DFT results

formula  symmetry  system  theory  result
Ba1 In1 O5 Ta1  C2/c  neutral vacancy on the Ba sublattice (VBa), supercell size: 32 atoms  HSE06  calculated largest energy gap near the Fermi level 2.477 eV; calculated HOMO-LUMO energy gap ΔEHL 2.117 eV; total magnetic moment per cell 2 μ_B; maximum spin magnetic moment on a single atom 0.602 μ_B
Au2 In1 Sn1  Pmmn  -  r²SCAN  cell volume per atom 22 A^3/atom
C1 Ga1 V3  Cmcm  -  r²SCAN  N(E) within ~0.2 eV of EF 0.576 states/eV per atom
In1 Pt1 Zn1  F-43m  (110) slab, 4.3 Å thin film  HSE12s+SOC  N(E) within ~0.2 eV of EF 0.300 states/eV per atom